Calculations on a (100)-oriented film of Ti2RuSi2 (titanium ruthenium silicide) (≈9-Å-thick layer with the outermost Ti substituted by V, indices in the ordered crystal's lattice basis) with MS1 yield a work function Φ of 4.7 eV.